formula & symmetry & case & functional & result \\
\hline
lutetium oxyhydride & No. 62 & temperature: 300, grain: 20, mass of: O, mass: 8.0 & Boltzmann equation in r2SCAN, with O's mass set to 8 & off-diagonal share of the phonon thermal conductivity at 300 K from r2SCAN Boltzmann transport with one atomic species assigned a different mass 2.00 %; relative weight of four-phonon processes in the scattering of heat-conducting phonons at 300 K after changing the mass of one atomic species (r2SCAN Boltzmann transport) 7.0 %; mean free path Λ$_{50}$ at which the normalized cumulative κ$_{lat}$ reaches 0.5 (r²SCAN BTE, one element's mass modified, T = 300 K) 54.4 nm; lattice thermal conductivity along the a axis at 300 K from the Boltzmann transport equation in r2SCAN with the atomic mass of one element changed 15.02 W/m·K; κ$_{L}$ along b at 300 K (r2SCAN, phonon BTE, modified mass for one element) 14.28 W/m·K; c-axis lattice thermal conductivity at 300 K from the Boltzmann transport equation in r2SCAN with the atomic mass of one element altered 11.65 W/m·K \\
Sr$_{2}$NbO$_{4}$ & No. 139 & - & r²SCAN & enthalpy of formation -3.0 eV per atom \\
DyNi4In & F-43m & - & r²SCAN & shear modulus 60 GPa; modulus of elasticity 159 GPa \\
BaMg2Cd2Te5 & P-4m2 & - & r²SCAN & computed band gap E$_{g}$ 1.8 eV \\